KSrCuBr4 (P21/m, monoclinic) was studied in r2SCAN+rVV10, where its effective electron mass in the c direction equals 0.32 mₑ, its me* along b equals 0.35 mₑ and its conduction-band effective mass along the bc-plane normal equals 0.39 mₑ.

FrMoCl6 (C2/c) was studied in r2SCAN+U+rVV10, where its me* along b equals 3.3 mₑ, its electron effective mass at 7° from the a axis equals 4.6 mₑ and its electron effective mass at 7° from c* equals 8.7 mₑ.

Mn4GeS8 (F222, orthorhombic) was studied in r²SCAN, where its electron m* (∥ a) equals 0.62 mₑ, its me* along b equals 0.78 mₑ and its effective electron mass in the c direction equals 1.9 mₑ.

Within r²SCAN, GdTbZn2As2O2 (P4mm, tetragonal) is found to have an electron mass m* in the basal (ab) plane of 0.27 mₑ and an effective electron mass in the c direction of 1.2 mₑ.

Within r²SCAN, CaPtNpO6 (P-31c, trigonal) is found to have an electron mass m* in the basal (ab) plane of 4.1 mₑ and an effective electron mass in the c direction of 20 mₑ.

TbMoO4Cl (C2/m, monoclinic) was studied in r²SCAN, where its electron effective mass at 26° from the a axis equals 1.2 mₑ, its me* along b equals 1.4 mₑ and its electron effective mass at 26° from c* equals 2.1 mₑ.

LuFePoO6 (P-31c, trigonal) was studied in r2SCAN+U, where its electron mass m* in the basal (ab) plane equals 0.62 mₑ and its effective electron mass in the c direction equals 0.95 mₑ.

C18H17NO4 (P21, monoclinic) was studied in r2SCAN+rVV10, where its electron m* (∥ a) equals 3.4 mₑ.

Within r2SCAN+rVV10, RbAgPuS3 (P21/m, monoclinic) is found to have a conduction-band effective mass along the [101] axis of 2.8 mₑ and a me* along b of 6.7 mₑ.

NaCa2Al4(CO3)4(OH)8Cl (P4/nmm) was studied in r2SCAN+rVV10, where its electron mass m* in the basal (ab) plane equals 0.64 mₑ and its effective electron mass in the c direction equals 0.70 mₑ.

SrTa2S6 (C2/m, monoclinic) was studied in r2SCAN+rVV10, where its me* along b equals 0.47 mₑ, its mn* at 5° to the bc-plane normal equals 1.3 mₑ and its electron effective mass along a direction 5° from [001] equals 9.4 mₑ.

Within r²SCAN, NaPb2PuO6 (R3, rhombohedral) is found to have an electron mass m* in the basal (ab) plane of 9.3 mₑ and an effective electron mass in the c direction of 18 mₑ.

ZnCrSnF6 (Cc, monoclinic) was studied in r2SCAN+U, where its effective mass of electrons at an angle of 20° to [101] equals 0.77 mₑ, its me* along b equals 2.1 mₑ and its effective mass of electrons at an angle of 15° to [10−1] equals 2.5 mₑ.

potassium copper phosphate (P21, monoclinic) was studied in r²SCAN, where its me* along b equals 17 mₑ and its electron m* (∥ a) equals 34 mₑ.

K3Ce2InS6 (C2/m, monoclinic) was studied in r2SCAN+rVV10, where its electron m* (∥ a) equals 0.63 mₑ, its me* along b equals 0.65 mₑ and its conduction-band effective mass normal to the (001) plane equals 16 mₑ.

SrPbBr4 (P2/m, monoclinic) was studied in r2SCAN+rVV10, where its me* along b equals 0.35 mₑ, its electron effective mass along a direction 4° from [001] equals 1.5 mₑ and its mn* at 4° to the bc-plane normal equals 12 mₑ.